DFT results

When Ti6AlN4 [P63/mmc, hexagonal] is calculated with r2SCAN meta-GGA, the net spin moment is 0.0 μ_B/atom.
We ran r2SCAN meta-GGA on Fe2SrO4(110) [Cmc21, orthorhombic] and found that its IP is 4.5 eV.
We ran r2SCAN meta-GGA on Mo3Ta(121) [Immm, orthorhombic] and found that its surface energy is 3.4 J m⁻².
We ran HSE06 hybrid DFT on TiCu2Se3 [C2/m, monoclinic] and found that its net spin moment is 0.0 μ_B/atom.